First-principles data

formula & space group & case & method & remark & result \\
\hline
Ge7Si2C3 & #8 & - & LDA & - & D(E) averaged from about 0.4 eV below to about 0.4 eV above E_F 0.056 states/eV per atom \\
MoW2TaS8 & #8 & neutral Mo antisite on the W site (site 2 of 2), 24 atoms per supercell & mBEEF & - & D(E) averaged from about 0.4 eV below to about 0.4 eV above E_F 0.247 states/eV per atom \\
Sn4PtIr3La2 & #115 & neutral Sn monovacancy (site 3 of 3), 30 atoms per supercell & HSE06 & - & D(E) averaged from about 0.4 eV below to about 0.4 eV above E_F 0.510 states/eV per atom \\
Zr5HfN3 & #65 & - & r2SCAN & - & D(E) averaged from about 0.4 eV below to about 0.4 eV above E_F 0.446 states/eV per atom \\
Ir3Mn & #221 & neutral Mn antisite on the Ir site, 32 atoms per supercell & r2SCAN & - & D(E) averaged from about 0.4 eV below to about 0.4 eV above E_F 0.956 states/eV per atom; near-E_F spin polarization 52.88 %; net μ_spin per cell 22.55 Bohr magnetons; maximum local spin moment 3.600 Bohr magnetons \\
Nb5SiAs2 & C2/c & neutral H interstitial, 32-atom cell & HSE06 & - & D(E) averaged from about 0.4 eV below to about 0.4 eV above E_F 0.426 states/eV per atom \\
Ti5V3Al2N6 & P3m1 & - & r2SCAN+rVV10 & doubtful: the cells may be in different spin or electronic states, so their differences needn't come from the stated change & D(E) averaged from about 0.4 eV below to about 0.4 eV above E_F 0.517 states/eV per atom \\
Al2Mo3Ti3 & #155 & neutral C interstitial, 32 atoms per supercell & HSE06 & - & D(E) averaged from about 0.4 eV below to about 0.4 eV above E_F 0.681 states/eV per atom \\